Computed values

monoclinic gallium oxide, substitutional Pt impurity at the Ga site, charge 0, spin 1/2, on the Ga site with 6 O at a mean 2.00 Å, about C1 symmetry, nucleus: Ga with 6 O at 1.89 to 2.11 Å, 3.1 Å from the atom with the most spin
functional: DD-PBE0 on HSE06 geometries
⁶⁹Ga quadrupole coupling constant: -11.6 MHz
∫(ρ↑ − ρ↓) dV over the atom's Voronoi cell: 0.000 electrons